Simulation summary

crystal	symmetry	case	experimental value	method	remark	ΔEf [eV/atom]
orthorhombic ScPtGe	No. 62	-	-	PBEsol	-	-1.1
tetragonal CaRh2Si2	No. 139	-	-	HSE06	doubtful: it includes the strain energy of another functional's geometry	-1.1
β-Mn3Al9Si	-	-	-	r2SCAN	-	-0.2
cubic WSTe	No. 216	-	-	r²SCAN+SOC	doubtful: it includes the strain energy of another functional's geometry	-0.4
monoclinic GaAl2In2BP6	No. 8	-	-	PET-MAD-S 1.6+D3(BJ) (machine-learned potential)	-	-0.4
monoclinic Sr3MgC8	No. 8	-	-	r2SCAN	-	-0.1
monoclinic ordered Cd0.4Zn0.6Se0.4Te0.6	No. 8	-	-	r²SCAN+D3(BJ)	doubtful: it includes the strain energy of another functional's geometry	-0.6
monoclinic ordered FrNa1.5Li0.5P	No. 6	-	-	HSE06	-	-0.3
orthorhombic Mn7As3P	No. 38	-	-	PET-OMat-S (machine-learned potential)	-	-0.3
monoclinic Pd3PtSi4	No. 6	-	-	PBEsol	-	-0.7
monoclinic PtSe4	No. 14	nanosheet, 1 layer	-	r²SCAN+D3(BJ)	-	-0.1
orthorhombic HfO2	No. 31	-	HfO2 (hafnia): formation enthalpy = -1113 kJ/mol, or -3.8457 eV/atom (298.15 K)	r2SCAN	-	-3.9
tetragonal Cs3PtO4	No. 139	-	-	SOGGA	doubtful: it includes the strain energy of another functional's geometry	-1.0
cubic Ti3Si	No. 223	-	-	PBEsol	-	-0.5
LaNiSiN	P4/nmm	-	-	r2SCAN	-	-1.2
monoclinic ordered AlP0.6As0.4	No. 8	-	-	PET-OMat-S (machine-learned potential)	-	-0.6
Mo3Rh	Pm-3n	-	-	SevenNet-0 (machine-learned potential)	-	-0.2
tetragonal Li2GeF6	No. 136	-	-	PET-MAD-S 1.6 (machine-learned potential)	-	-3.0
orthorhombic Sr2SiO4	No. 70	-	Sr2SiO4 (phase not stated): formation enthalpy = -2304.5 kJ/mol (298 K)	HSE06	-	-3.1
PdPt3In4	Im-3m	-	-	HSE06	-	-0.6
monoclinic TiTaO4	No. 13	-	-	r2SCAN	-	-3.1
rhombohedral Tl2MnSnBr6	No. 148	-	-	r2SCAN	-	-1.1
orthorhombic Ba3NiRu2Ir3Sb6	No. 22	-	-	HSE06	doubtful: it includes the strain energy of another functional's geometry	-0.6
Ti2GeO6	C222	-	-	MACE-MPA-0 (machine-learned potential)	-	-2.7